DFT results

W (110), bare, reaction [C8H17O3P]H* + Hf(NMe2)4 → [C8H17O3P]Hf(NMe2)3* + HNMe2 (Hf(NMe2)4 = tetrakis(dimethylamido)hafnium) at a full inhibitor layer of octylphosphonic acid (bound by OctPO3H2 → PC8H18O3* + ½ H2; 5.4 per nm²), less one molecule per cell,, 1.48 nm² surface unit cell, gas-phase pressure of 10 Pa
functional: transition-state theory on rev-vdW-DF2//r2SCAN+rVV10
remark: not checked against measurements; from a constrained structure, not a true saddle; the final products' energy is unknown; the reference layer relaxed to a lower form; with estimated vibrations
lg(r_net / s⁻¹) per site, competing pathways excluded, T = 150 °C: -73.2
lg(r_net / s⁻¹) per site, competing pathways excluded, T = 250 °C: -60.5
lg(r_net / s⁻¹) per site, competing pathways excluded, T = 350 °C: -51.8

amorphous SiO2 with 4.1 OH per nm², reaction O-H* + Mn(iPr-amd)2 → O-Mn(iPr-amd)* + HiPr-amd (Mn(iPr-amd)2 = bis(N,N'-diisopropylacetamidinato)manganese), 1.45 nm² cell
functional: ωB97M-V//r2SCAN+rVV10
remark: not checked against measurements; one patch of a glass that a learned potential made; the slab has a lower form
energy of the adsorbed products relative to the separated reactants: -2.35 eV
energy of the separated products relative to the separated reactants: -0.45 eV
annealed-surface reaction energy, separated reactants to separated products: -0.72 eV
ΔE_des (gaseous product): 1.89 eV

Ru (0001), bare, reaction [C2H3O2]* + HfI4 → I* + [C2H3O2]HfI3* at a full inhibitor layer of acetic acid (bound by AcOH → C2H3O2* + ½ H2; 7.6 per nm²), less one molecule per cell,, 1.57 nm² surface unit cell, gas-phase pressure of 10 Pa
functional: transition-state theory on optB88-vdW//r2SCAN+rVV10
remark: not checked against measurements; a higher saddle may lie on the way; from a constrained structure, not a true saddle; the top may be a constrained point on the way into the layer; with estimated vibrations
lg(r_net / s⁻¹) per site, competing pathways excluded, T = 350 °C: -2.6

clean c-TaN(100), distorted, reaction SiMe2(NMe2)2 → C6H17N2Si* + H* (by C-H scission, with the H going to the surface's N; SiMe2(NMe2)2 = bis(dimethylamino)dimethylsilane), slab cell with a surface area of 1.54 nm²
functional: rev-vdW-DF2//r2SCAN+rVV10
remark: r2SCAN+rVV10 missed its lab check on barriers; a structure isn't fully relaxed; its electronic state is in doubt; the ideal slab's distortion is peculiar to this cell
activation energy from the adsorbed state: 0.84 eV
ETS relative to the separated reactants: -1.21 eV

model Ru native oxide: disordered RuO2 overlayer on Ru(0001), 3.8 OH per nm², bis(ethylcyclopentadienyl)ruthenium adsorbed on a full inhibitor layer of butylphosphonic acid (bound by BuPO3H2 + OH* → PC4H10O3* + H2O; 3.8 per nm²), less one molecule per cell,, slab cell with a surface area of 1.57 nm²
functional: transition-state theory on r2SCAN+rVV10
remark: not checked against measurements; its electronic state is in doubt; one patch of a glass that a learned potential made; the reference layer relaxed to a lower form; with estimated vibrations
Arrhenius activation energy of molecular desorption at 250 °C: 0.80 eV
log10(ν_des / s⁻¹) for desorption of the intact molecule at 250 °C: 18.2
decadic logarithm of the molecular desorption rate constant in s⁻¹ at 150 °C: 8.6
decadic logarithm of the molecular desorption rate constant in s⁻¹ at 250 °C: 10.5
decadic logarithm of the molecular desorption rate constant in s⁻¹ at 350 °C: 11.7

OH-terminated a-WO3 (4.1 OH/nm²) as a model for tungsten native oxide, reaction Ru(chd)(CO)3 → C9H7O3Ru* + H* (by C-H scission; Ru(chd)(CO)3 = tricarbonyl(1,3-cyclohexadiene)ruthenium), 1.46 nm² surface unit cell, gas-phase pressure of 10 Pa
functional: transition-state theory on rev-vdW-DF2//r2SCAN+rVV10
remark: this method missed its lab check on sticking probabilities; a by-product's leaving isn't counted; a higher saddle may lie on the way; an unconfirmed saddle; an upper limit; one patch of a glass that a learned potential made; other bonds change too; the product can fall back, so it assumes a further step that takes 1 s; the product isn't quite the equation's; with estimated vibrations
lg(r_net / s⁻¹) per site, competing pathways excluded, T = 150 °C: -22.2
lg(r_net / s⁻¹) per site, competing pathways excluded, T = 250 °C: -20.8
lg(r_net / s⁻¹) per site, competing pathways excluded, T = 350 °C: -19.8
lg(r_net / s⁻¹) per site, competing pathways excluded, T = 450 °C: -19.1

Rh (111), bare, reaction Ru(tmm)(CO)3 → C7H5O3Ru* + H* (by C-H scission; Ru(tmm)(CO)3 = tricarbonyl(trimethylenemethane)ruthenium) at a full inhibitor layer of (dimethylamino)trimethylsilane (bound by SiMe3(NMe2) → SiC5H14N* + ½ H2; 2.0 per nm²), less one molecule per cell,, 0.99 nm² surface unit cell, gas-phase pressure of 10 Pa
functional: transition-state theory on rev-vdW-DF2//r2SCAN+rVV10
remark: not checked against measurements; crowded by its periodic images; its electronic state is in doubt; r2SCAN+rVV10's magnetism here may be an artefact; with estimated vibrations
Arrhenius parameter Ea for the rate constant from the adsorbed state at 250 °C: 0.45 eV
log10 of the forward rate constant from the adsorbed state (s⁻¹) at 250 °C: 8.7

OH-covered wurtzite CoO(0001) (5.7 bridging OH/nm²) as a model for the native oxide on Co, tetrakis(dimethylamido)hafnium adsorbed on a full inhibitor layer of acetylacetone (enol) (bound by Hacac + OH* → C5H7O2* + H2O; 2.8 per nm²), less one molecule per cell,, slab cell with a surface area of 1.40 nm²
functional: optB88-vdW//r2SCAN+rVV10
remark: not checked against measurements; it binds more strongly between the inhibitors; this method nearly closes the oxide's gap
molecular ΔE_ads (negative for binding): -1.05 eV

clean TiN(100), reaction Mo(cht)(CO)3 → C10H7MoO3* + H* (by C-H scission, on the surface's metal atoms; Mo(cht)(CO)3 = tricarbonyl(cycloheptatriene)molybdenum) at a full inhibitor layer of ethanol (bound by EtOH → C2H5O* + ½ H2; 6.7 per nm²), 1.78 nm² surface unit cell, gas-phase pressure of 10 Pa
functional: transition-state theory on rev-vdW-DF2//r2SCAN+rVV10
remark: not checked against measurements; from a constrained structure, not a true saddle; its electronic state is in doubt; other bonds change too; with estimated vibrations
log10 of the forward rate constant from the adsorbed state (s⁻¹) at 250 °C: -20.4

amorphous Al2O3 with 7.2 OH per nm², reaction O-H* + InMe3 → O-InMe2* + CH4 (InMe3 = trimethylindium) at a full inhibitor layer of aniline (bound by aniline + OH* → C6H6N* + H2O; 4.5 per nm²), less one molecule per cell,, 1.11 nm² cell, gas at 10 Pa
functional: transition-state theory on HSE06-D3(BJ)//r2SCAN+rVV10
remark: not checked against measurements; one patch of a glass that a learned potential made; the slab has a lower form; with estimated vibrations
Arrhenius parameter Ea for the rate constant from the adsorbed state at 250 °C: 1.36 eV
log10 of the forward rate constant from the adsorbed state (s⁻¹) at 250 °C: 0.1
log10(k_−1/s⁻¹) for the reverse step at 250 °C: -3.7
lg of the reactive collision probability at the surface at 250 °C: -9.8

Si0.5Ge0.5(100) whose mixed Si-Ge dimers bear OH on Si and H on Ge, on alternating sides of the row, reaction O-[C3H9Si]* + Ru(EtCp)2 → O-Ru(EtCp)* + [C3H9Si]EtCp (Ru(EtCp)2 = bis(ethylcyclopentadienyl)ruthenium) at a full inhibitor layer of (dimethylamino)trimethylsilane (bound by SiMe3(NMe2) + H* → SiC3H9* + C2H7N; 3.3 per nm²), slab cell with a surface area of 1.22 nm²
functional: rev-vdW-DF2//r2SCAN+rVV10
remark: not checked against measurements; from a constrained structure, not a true saddle; one random arrangement of the alloy
ETS relative to the separated reactants: 6.05 eV
activation energy from the adsorbed state: 6.54 eV

aminated monoclinic HfO2(001), with 3.8 bridging NH2 and 3.8 bridging OH per nm², reaction N-H* + MoO2Cl2 → N-MoO2Cl* + HCl, 1.06 nm² cell, gas at 10 Pa
functional: transition-state theory on r2SCAN+rVV10
remark: not checked against measurements; the slab has a lower form
Arrhenius desorption energy E_des of the gaseous product, T = 250 °C: 0.58 eV
log10 of the attempt frequency for desorption of the volatile product in s⁻¹ at 250 °C: 15.7
base-10 logarithm of the product desorption rate constant in s⁻¹ at 250 °C: 10.0

Mo (110), bare, reaction [C6H6N]* + Si(OH)(OtBu)3 → OH* + [C6H6N]Si(OtBu)3* (Si(OH)(OtBu)3 = tris(tert-butoxy)(hydroxy)silane) at a full inhibitor layer of aniline (bound by aniline → C6H6N* + ½ H2; 2.6 per nm²), less one molecule per cell,, slab cell with a surface area of 1.54 nm²
functional: r2SCAN+rVV10
Si–N distance between the reacting atoms in the transition state: 1.88 angstrom
Si–O distance between the reacting atoms in the transition state: 2.10 angstrom
O–Mo distance between the reacting atoms in the transition state: 2.11 angstrom

Pt (111), bare, reaction [C4H7O]* + Hf(NMe2)4 → NMe2* + [C4H7O]Hf(NMe2)3* (Hf(NMe2)4 = tetrakis(dimethylamido)hafnium) at a full inhibitor layer of butanal (bound by butanal → C4H7O* + ½ H2; 5.4 per nm²), 1.67 nm² surface unit cell, gas-phase pressure of 10 Pa
functional: transition-state theory on rev-vdW-DF2//r2SCAN+rVV10
remark: not checked against measurements; a structure isn't fully relaxed; from a constrained structure, not a true saddle; the final products' energy is unknown; the reference layer relaxed to a lower form; with estimated vibrations
lg(r_net / s⁻¹) per site, competing pathways excluded, T = 150 °C: -41.1
lg(r_net / s⁻¹) per site, competing pathways excluded, T = 250 °C: -34.4
lg(r_net / s⁻¹) per site, competing pathways excluded, T = 350 °C: -29.9

Si(100)-(2×1), with one Cl on each dimer atom, MoOCl4 adsorbed, 1.18 nm² cell, gas at 10 Pa
functional: transition-state theory on rev-vdW-DF2//r2SCAN+rVV10
remark: not checked against measurements
log10 θ_mol,eq (fractional, non-reactive) at 250 °C: -9.7

bare Cu(111), reaction Ru(tmm)(CO)3 → Ru(tmm)(CO)2* + CO* (Ru(tmm)(CO)3 = tricarbonyl(trimethylenemethane)ruthenium) at a full inhibitor layer of 2,2,6,6-tetramethyl-3,5-heptanedione (enol) (bound by Hthd → C11H19O2* + ½ H2; 1.3 per nm²), 1.48 nm² cell
functional: r2SCAN+rVV10
remark: not checked against measurements; the inhibitors move aside, over an unknown barrier; the top may be a constrained point on the way into the layer
ETS(inhibited) − ETS(uninhibited), each at its best site: 0.57 eV